Computed values

At the r2SCAN level, a (101)-oriented MoSi2-type AlAu2 surface (terminated by half a layer of Al over Au) shows an E_surf of 1.08 J/m². At the r2SCAN level, the (10-10) surface of LaYPt2Ga2 [P-3m1] (ending in half a plane of LaY over PtGa) shows an E_surf of 1.48 J/m². At the r2SCAN level, a (010)-oriented dimolybdenum nitride surface [No. 60] (terminated by N over 2 Mo) shows an E_surf of 2.59 J/m². At the r2SCAN level, a (010)-oriented ordered Mg0.25Zn0.75F2 surface [No. 8] (terminated by MgZn3F8 over MgZn3F8) shows an E_surf of 0.45 J/m². According to r2SCAN+rVV10, the (112) surface of Ba3ZrS5 [I4/mcm] (ending in half a plane of Ba4S2 over 2 S) has an E_surf of 0.66 J/m². At the r2SCAN level, a (0001)-oriented IrMgF6 surface [No. 148] (terminated by half a layer of Mg over 3 F) shows an E_surf of 0.61 J/m². At the r2SCAN+U+rVV10 level, a (10-110)-oriented CdCl2-type nickel(II) iodide surface [No. 166] (terminated by I over Ni) shows an E_surf of 0.24 J/m². At the r2SCAN+rVV10 level, a (110)-oriented ordered MgTe0.5Se0.5 surface [No. 122] (terminated by Mg over TeSe) shows an E_surf of 0.54 J/m². At the r2SCAN level, a (210)-oriented strontium nitride fluoride surface [No. 227] (terminated by Sr over Sr2N2F2) shows an E_surf of 0.84 J/m². According to r2SCAN, a (100)-oriented InRhHfMg surface [No. 99] (terminated by half a layer of MgHf over RhIn) has an E_surf of 1.64 J/m². At the r2SCAN level, a (001)-oriented Sn6NiDy2 surface [No. 65] (terminated by half a layer of Dy2Sn2 over NiSn4) shows an E_surf of 1.11 J/m². At the r2SCAN level, a (011)-oriented GaLi3Cs2O4 surface [No. 72] (terminated by Li over O) shows an E_surf of 0.63 J/m². According to r2SCAN+U, a (001)-oriented CrCaSi4O10 surface [No. 130] (terminated by half a layer of Ca over CrO4) has an E_surf of 0.72 J/m². At the r2SCAN level, the (010) surface of Ag2CdSiSe2S2 [Fmm2] (ending in half a plane of Ag over Se) shows an E_surf of 0.45 J/m². At the r2SCAN+rVV10 level, a (110)-oriented ordered In0.5Al0.5Bi surface [No. 122] (terminated by Bi over InAl) shows an E_surf of 0.50 J/m². At the r2SCAN+U level, a (0001)-oriented PtMnTeO6 surface [No. 163] (terminated by half a layer of Mn over 3 O) shows an E_surf of 0.75 J/m². According to r2SCAN+rVV10, a (116)-oriented Ca2Sr2As2O surface [No. 139] (terminated by half a layer of Sr2O over As) has an E_surf of 1.10 J/m². At the r2SCAN level, a (001)-oriented NiMnLaGe2 surface [No. 119] (terminated by half a layer of La over Ge) shows an E_surf of 1.40 J/m². At the r2SCAN level, the (0001) surface of La2Si3O9 [P63/m] (ending in La over 3 O) shows an E_surf of 1.23 J/m². According to r2SCAN+rVV10, the (110) surface plane of tiemannite (mercuric selenide) (terminated by HgSe over HgSe) has an E_surf of 0.30 J/m². At the r2SCAN level, a (010)-oriented Ga4NiY surface [No. 63] (terminated by half a layer of Ga over Ga) shows an E_surf of 1.15 J/m². At the r2SCAN level, a (100)-oriented strontium metavanadate surface [No. 15] (terminated by half a layer of O over O, V, half a layer of O and Sr) shows an E_surf of 0.34 J/m². According to r2SCAN+U, the (100) surface of inverse trirutile Cr2WO6 [P42/mnm] (ending in 3 O over Cr2W) has an E_surf of 1.55 J/m². At the r2SCAN level, the (10-12) surface of CaMg2As2 [P-3m1] (ending in half a plane of Ca over Mg) shows an E_surf of 0.80 J/m². At the r2SCAN+U level, a (110)-oriented Ru2CoBa3O9 surface [No. 63] (terminated by half a layer of Ba2Co2 over O) shows an E_surf of 0.92 J/m². At the r2SCAN level, a (10-10)-oriented AlB2-type niobium diboride surface (terminated by half a layer of Nb over B) shows an E_surf of 2.82 J/m². According to r2SCAN, a (10-10)-oriented PdCa2Ge3 surface [No. 191] (terminated by half a layer of Ca over 2 Ge) has an E_surf of 1.21 J/m². At the r2SCAN level, a (011)-oriented rhodium germanide surface [No. 62] (terminated by Ge over Rh) shows an E_surf of 1.34 J/m². According to r2SCAN, a (001)-oriented CuTiSi surface [No. 62] (terminated by Cu over Si) has an E_surf of 2.19 J/m². According to r2SCAN, a (100)-oriented AlCu surface [No. 12] (terminated by Cu over Al) has an E_surf of 0.83 J/m². According to r2SCAN, the (210) surface of cubic LaAlO3 [Pm-3m] (ending in half a plane of LaO over AlO2) has an E_surf of 1.71 J/m². According to r2SCAN, a (001)-oriented CoY3 surface [No. 62] (terminated by Co over Y) has an E_surf of 1.15 J/m².